Computed values

Q: What does r2SCAN+rVV10 give for the Ru(0001)/double-layer graphene coincidence interface containing Sn (most stable site, solute coverage 1 atom/0.82 nm², coincidence of 13:16 surface cells, twist angle 13.9°, in-plane strain in graphene of -1% and -1%) (remark: an idealized interface, with no sites tried inside the graphene)?
A: The shortest Sn–Ru interatomic distance involving the solute is 2.72 Å, the shortest Sn–C interatomic distance involving the solute is 3.02 Å, the Bader charge of the tin solute is 0.56 e, the Hirshfeld-projected local moment on the Sn impurity atom is 0.00 μ_B and the atomic volume of the Sn solute (Voronoi) is 15.8 Å³.